Q: What does PBE give for the zirconium niobium carbide ZrNbC2 (P4/mmm, no. 123)?
A: The elastic Debye temperature θ_D is 739.4 K.

Q: What does PBE give for B2 AlNi (Pm-3m, no. 221)?
A: The elastic Debye temperature θ_D is 506.8 K.

Q: What does GFN1-xTB (tight binding) give for rock-salt InN (Fm-3m)?
A: The elastic Debye temperature θ_D is 422.4 K.
In experiments on InN (P63mc), the Debye temperature is 660 K (298 K).

Task: estimate the PET-OMat-S+D3(BJ) (machine-learned potential) result for In3P2As (Pmm2).
Answer: elastic Debye temperature θ_D 265.5 K